DFT results

* reaction CH2C(O)CCHCHC* + O* → CHC(O)CCHCHC* + OH* on the Rh(211) surface: r2SCAN+rVV10//rev-vdW-DF2 (remark: the same calculation in rev-vdW-DF2 missed its lab check; the slab's lower magnetic state isn't used) activation energy E_a (reference: reactants adsorbed separately) 1.38 eV
* the reaction CH3CH2OH* + F* → CH3CH2O* + HF* on Ir(111): r2SCAN+rVV10//rev-vdW-DF2 (remark: the same calculation in rev-vdW-DF2 missed its lab check; a lower minimum lies just before the saddle; the top lies below the separated reactants or products) activation energy E_a (reference: reactants adsorbed separately) 0.24 eV
* reaction of adsorbed SiCH3 with adsorbed H to give adsorbed CH4 and adsorbed Si on the Si-terminated (112) surface of tetragonal MoSi2: r2SCAN+rVV10//rev-vdW-DF2 (remark: the same calculation in rev-vdW-DF2 missed its lab check; the surface itself rearranges) activation energy E_a (reference: reactants adsorbed separately) 2.44 eV
* reaction CH3NC(CH3)NC* + O* → CH2NC(CH3)NC* + OH* on the Ru(0001) surface: rev-vdW-DF2 (remark: this method missed its lab check) activation energy E_a (reference: reactants adsorbed separately) 1.34 eV